1. clean GaN(10-10) slab, surface N atom (bonded to 3 Ga, and to O of the adsorbate; 0.1 Å below the adsorbate-free surface's top heavy atom) beside intact adsorbed O2, coverage 1.01 per nm²: r²SCAN+rVV10 smallest bond length d(N–Ga) 1.92 Å, length of the longest nitrogen–gallium bond 1.97 Å, nitrogen–oxygen bond distance to the adsorbate 1.45 Å